DFT results

According to r2SCAN+rVV10, a manganese adatom on silver (111) has a distance to the nearest Ag atom (at its lowest site) of 2.67 Å, a height above the clean surface's outermost atom (at its lowest site) of 2.03 Å, a Bader charge (at its lowest site) of 0.56 e, a magnitude of its Hirshfeld spin moment (at its lowest site) of 5.03 μB and an energy in the hcp hollow less that in the fcc hollow of 0.005 eV.